Computed values

ClLuO4Sb2 in P4/mmm by GGA-PBEsol => lowest optical phonon at the zone centre (negative if imaginary) 73.14 cm⁻¹